First-principles data

Q: What does DFT (PBEsol) give for a neutral Sn vacancy (VSn) in NiSnTe₄ in #10 (24-atom cell, from the pure elements)?
A: The E_f is 0.98 eV.